Computed values

DFT-HSE06 predicts that a vacancy of O next to a vacancy of O in monoclinic ZrO2 [P21/c] (charge -1, spin 1/2, on the O site with 4 Zr at a mean 2.21 Å and the O site with 4 Zr at a mean 2.21 Å, about Ci symmetry, nucleus: Zr with 6 O at 2.05 to 2.29 Å, 3.36 Å from the atom with the most spin, mean of 2 alike) (remark: hardly checked against measurements for such a metal; the orbital term is left out, and may be large; the isotropic part lacks core polarization) has a ⁹¹Zr dipolar hyperfine term T (A∥ = a_iso + 2T) of -3.22 MHz.